Simulation summary

Formula, Space group, System, Method, Nearest-neighbor Br-B distance (charge state +2) [angstrom], "off-center distance of the Br dopant, charge state +2 [angstrom]", Nearest-neighbor Br-B distance (charge state +1) [angstrom], "off-center distance of the Br dopant, charge state +1 [angstrom]", Nearest-neighbor Br-B distance (charge state 0) [angstrom], "off-center distance of the Br dopant, charge state 0 [angstrom]"
BN, F-43m, Br on N's site, HSE06 hybrid DFT, 1.90, 0.01, 1.89, 0.05, 1.88, 0.07